{"formula": "orthorhombic lead zinc oxide PbZn2O3", "sg": "Immm", "xc": "HSEsol", "cell volume per atom [Å³/atom]": 12.2}